## aminated (001)-oriented monoclinic HfO2 with surface densities of 3.8 nm⁻² for bridging NH2 and 3.8 nm⁻² for bridging OH, intact adsorbed CO2, coverage 0.95 per nm²
r2SCAN on r2SCAN+rVV10 geometries results
remark: the surface is metastable, as it has a lower form; at best metastable, as a reacted form is lower
shift of the vacuum level by the adsorbate (relative to the adsorbate-free surface): 1.08 eV

## bare MgO(100), adsorbed product of the step Si2Cl6 → SiCl3* + SiCl3* (SiCl3 = trichlorosilyl), coverage 0.71 per nm²
r2SCAN on r2SCAN+rVV10 geometries results
remark: the product may have lower forms
shift of the vacuum level by the adsorbate (relative to the adsorbate-free surface): 1.26 eV

## hydroxylated alpha-phase Al2O3 (0001) with 15.3 × 10¹⁴ bridging OH groups per cm², adsorbed product of the step O-AlMe(OiPr)* + O3 → O-AlMe(OCMe2-OOOH)* (earlier: AlMe2(OiPr) monomer binds at O-H and loses Me as CH4), coverage 0.73 per nm²
r2SCAN on r2SCAN+rVV10 geometries results
remark: the product may have lower forms
shift of the vacuum level by the adsorbate (relative to the adsorbate-free surface): 0.98 eV

## α-cristobalite SiO2(101) surface with 4.9 OCH3 groups per nm², reacted NH3 (split into CH5N (with CH3 from the slab, with no bond to the surface) and H (on O)), coverage 0.61 per nm²
r2SCAN on r2SCAN+rVV10 geometries results
remark: other products may be lower
shift of the vacuum level by the adsorbate (relative to the adsorbate-free surface): -0.15 eV

## bare Ge(100), with buckled dimers (p(2×2)), adsorbed product of the step AlMe3 → AlMe2* + Me*, coverage 0.78 per nm²
r2SCAN on r2SCAN+rVV10 geometries results
remark: the product may have lower forms
shift of the vacuum level by the adsorbate (relative to the adsorbate-free surface): -0.12 eV

## F-covered Si(100)-p(2×1) with all dimers doubly occupied (one F per dimer Si), reacted HCOOH (inserted into a surface Si-Si bond), coverage 0.85 per nm²
r2SCAN on r2SCAN+rVV10 geometries results
remark: other products may be lower
shift of the vacuum level by the adsorbate (relative to the adsorbate-free surface): -0.76 eV

## F-covered AlN(0001) (3 F per 4 topmost Al), intact adsorbed SiMe3Cl, coverage 1.00 per nm²
r2SCAN on r2SCAN+rVV10 geometries results
remark: the slab has an unscreened polarization field; at best metastable, as a reacted form is lower; a bond of the surface opens
shift of the vacuum level by the adsorbate (relative to the adsorbate-free surface): -0.44 eV